Simulation summary

MgNY₃ (space group No. 221) / SCAN (remark: doubtful: it includes the strain energy of another functional's geometry) / formation energy: -0.86 eV/atom
Ti3Cu (space group P4/mmm) / DFT-PBEsol / formation energy: -0.07 eV/atom
Na3TaSeS3 (space group Cm) / DFT-PBEsol / formation energy: -1.04 eV/atom
GeSbSe₃ (space group No. 160) / r2SCAN+rVV10 / formation energy: -0.20 eV/atom
Al₂GeN₄Zn (space group No. 6) / RPA@r2SCAN / formation energy: -0.92 eV/atom
BaIr (space group No. 194) / DFT-HSE06 (remark: doubtful: it includes the strain energy of another functional's geometry) / formation energy: -0.23 eV/atom
AlInS3 (space group Cc) / DFT-r2SCAN / formation energy: -0.99 eV/atom
ClCs₂F₃Pd (space group No. 38) / DFT-r2SCAN / formation energy: -2.21 eV/atom
V3S2 (space group I4/mmm) / DFT-r2SCAN (remark: doubtful: it includes the strain energy of another functional's geometry) / formation energy: -0.84 eV/atom
IrRhPt10 (space group I4/mmm) / DFT-HSE06 / formation energy: 0.01 eV/atom
Cl₆PbRb₂ (space group No. 164) / mBEEF / formation energy: -1.52 eV/atom; vs measured: Cl6PbRb2 (Fm-3m): formation enthalpy = -1293 kJ/mol (single crystal, 298 K)
AlAs₃Ga₃Sb (space group No. 38) / DFT-HSE06 / formation energy: -0.42 eV/atom